Calculated properties

BLYP predicts that MgAuZn2Se4 (I-42m) (+2.4% biaxial strain in the (001) plane) has a density of states N(E) averaged over approximately EF ± 0.2 eV of 0.824 states/eV per atom, a strain energy per atom of 4.343 meV per atom and a mean in-plane stress (negative in compression) of 0.851 GPa.
HSE06 gives Nb3Pt2V3 (Pmm2, #25) (on the lattice of Ta3Nb3Pt2) a magnetic moment of 0.6 μ_B/atom.
r²SCAN predicts that Co2Ga3Mn (P4/mmm, #123) (-2.4% biaxial strain in the (110) plane) has a lattice strain perpendicular to the (110) planes of 1.694 %.
r²SCAN gives Al3AuSc2 (R-3m, #166) a theoretical density of 5.694 g/cm^3, a mean distance to the closest neighbouring atom of 2.807 Å, a lattice constant a of 5.362 Å, a c-axis lattice parameter of 12.92 Å and a mean Au-site bond distance (CN = 6) of 2.652 Å.